r2SCAN run on Mg₅Pd₆Si (magnesium palladium silicide) (Cmmm), (010) surface (remark: on (010), S next to Mg and Pd, H to Pd) finished: E_ads(dissociated H₂S, adjacent fragments, r2SCAN) = -1.42 eV
r2SCAN run on Li₂Pt₃As (lithium platinum arsenide) (R3̄m), (0001) surface (remark: on (0001), S next to Li and Pt, H to Pt) finished: E_ads(dissociated H₂S, adjacent fragments, r2SCAN) = -0.82 eV